Simulation summary

At the r2SCAN ΔSCF on r2SCAN+rVV10 geometries level, a surface Zn atom (bonded to 4 O; 1.3 Å below the adsorbate-free surface's top heavy atom; one of 2 alike) beside the adsorbed product of the step OH* + H2S → SH* + H2O on hydroxylated wurtzite ZnO(0001) surface with 5.6 OH per nm² in bridge sites (coverage 0.92 per nm²) (remark: its lab check passed, but had no case like this; the slab has an unscreened polarization field; the slab's own field lowers the top's lines by roughly 0.2 eV against the substrate's; the product may have lower forms) shows a Zn 2p3/2 CLS relative to the substrate component of 0.63 eV and an initial-state part of BE(Zn 2p3/2) − BE(substrate Zn 2p3/2) of 0.43 eV.